First-principles data

- La₂Hf₂O₇ glass, reaction La-O + NH3 → La-NH2 + H-O of one molecule with one La-O bond, pristine state, typical 2.57 Å bond, attacked La [6 O], leaving O [4 La, 97°, 98° and 146° to the bond]: r2SCAN+rVV10 (remark: a learned potential made the glass) Bader charge on the attacked La atom 2.16 e, leaving O Bader charge -1.38 e
- La₂O₃ glass, reaction La-O + H2 → La-H + H-O of one molecule with one La-O bond, at one 2.44 Å bond picked for a low transition state, with the attacked La bonded to 6 O, and the leaving O to 4 La at angles of 90°, 119° and 137° to the bond, before the molecule comes: r2SCAN+rVV10 (remark: a learned potential made the glass) Bader charge on the attacked La atom 2.08 e, leaving O Bader charge -1.41 e